Simulation summary

NiPt₅Sb in P4/mmm, no. 123 by r2SCAN meta-GGA → calculated band gap with spin-orbit coupling 0.00 eV
Fe₄Rh in I4/m, no. 87 by r2SCAN meta-GGA → plasma frequency 5.49 eV, rms Fermi velocity 5.69 ×10⁵ m/s, resistivity times mean free path 11.5 ×10⁻¹⁶ Ω m², lowest plasma frequency 5.42 eV, highest plasma frequency 5.52 eV, resistivity times mean free path along best axis 10.3 ×10⁻¹⁶ Ω m²
AgIn₂Sn in P3̄m1, no. 164 by r2SCAN meta-GGA → electrons per atom (filled shells, Sn 5s) 1.4, band centre from the Fermi level (filled shells, Sn 5s) -7.33 eV, electrons per atom (filled shells, Sn 5p) 2.7, band centre from the Fermi level (filled shells, Sn 5p) -3.15 eV
Sc₃PtSn₃ in C2/m, no. 12 by r2SCAN meta-GGA → energy of formation -0.80 eV/atom